DFT results

According to HSE06, a neutral cadmium antisite on the zinc site (CdZn) (site 1 of 2) in MgCdZn2Te4 in R3m, no. 160 (32-atom supercell, elemental reference states) (remark: doubtful: it includes the strain energy of another functional's geometry) has a formation energy E_f of 0.05 eV.

According to LDA, a neutral Ni vacancy (next to 2 In, 6 Ni and 3 Sb) in Ni6In2BiSb in P-6m2 (30-atom cell, from the pure elements) (remark: doubtful: it includes the strain energy of another functional's geometry) has a formation energy E_f of 0.23 eV.

At the HSE06 level, a neutral cobalt vacancy (VCo) in Co4InSe8 in F-43m, no. 216 (26-atom supercell, elemental reference states) (remark: doubtful: it includes the strain energy of another functional's geometry) shows a formation energy E_f of 3.67 eV.

At the r2SCAN level, a neutral vanadium antisite on the germanium site in Sc2V2Ge2N in I4/mmm, no. 139 (35-atom supercell, elemental reference states) (remark: doubtful) shows a formation energy E_f of 2.12 eV.